Simulation summary

non-crystalline Ga-Zn oxide of metal composition Ga:Zn = 1:5, O atom (bonded to 5 Zn; 3.15 Å from the defect) at an O vacancy with one H 2.1 Å away (charge -1; as H on metal; the missing O was bonded to 1 Ga and 2 Zn; the metals nearest to the vacant site are Ga at 1.4 Å, Zn at 1.7 Å, Zn at 1.7 Å, Zn at 2.9 Å and Ga at 3.2 Å) by r2SCAN (remark: such values missed their lab check; a learned potential made the glass; metals trap two of the electrons, and in HSE06 such forms are almost never as stable as charge +1) → ¹⁷O quadrupolar coupling constant C_Q -1.11 MHz, electric field gradient asymmetry parameter 0.69
HZO (HfZrO4) [Pc], (C_O–W_Hf) defect complex, polar orthorhombic phase, Hf and Zr in alternate (001) planes, charge -1, spin 1/2, on the O site with 1 Hf and 2 Zr at a mean 2.11 Å, about C1 symmetry, nucleus: Zr with 7 O at 2.04 to 2.24 Å, 3.41 Å from the atom with the most spin by PBEsol on HSE06 geometries (remark: not checked against measurements) → ⁹¹Zr nuclear quadrupole coupling constant (NQCC) -20.0 MHz